DFT results

| Formula | Space group | Theory | Result |
|---|---|---|---|
| CsPuSbO6 | Imma | r2SCAN | enthalpy of formation -2.16 eV atom⁻¹ |
| Y<sub>4</sub>AsS<sub>3</sub> | No. 139 | r2SCAN | distance between the nearest yttrium and sulfur atoms 2.79 Å; distance between the nearest yttrium and arsenic atoms 2.80 Å |